## amorphous Ga-Zn oxide (Ga:Zn = 1:1), O atom (bonded to 3 Ga; 2.75 Å from the defect) at interstitial H (charge -1; as a hydroxyl; nearest metals Zn at 2.5 Å, Ga at 2.6 Å, Ga at 2.6 Å, Zn at 2.7 Å and Zn at 2.9 Å)
LAK on r2SCAN geometries results
remark: such values missed their lab check; a learned potential made the glass; metals trap two of the electrons
C_Q(¹⁷O): 5.43 MHz